With optB86b-vdW, we obtain for a parallel-aligned WSe2 bilayer with the top layer shifted halfway from AbA BcB to AbA CaC stacking (at +2% biaxial strain, sites lettered from the bottom, anions in capitals) (remark: not checked against measurements; sensitive to the choice of valence shells) a relative stacking energy (AbA BcB set to zero) of 17.30 meV per unit cell and a vertical distance between the nearest atomic planes of adjacent layers of 3.284 Å.